r2SCAN+rVV10 run on rhombohedral GaSiPSe (R3m, rhombohedral), (10-17)-oriented surface (remark: may be polar) finished: surface energy = 0.74 J/m²